| formula | space group | case | theory | largest displacement of a host atom [Å] |
|---|---|---|---|---|
| YScCTe | P63mc | neutral C interstitial, 32-atom cell | r2SCAN | 0.695 |
| tetragonal Sc2ZrAlC | #123 | neutral vacancy on the Sc sublattice (V_Sc), 30-atom supercell | r2SCAN | 0.164 |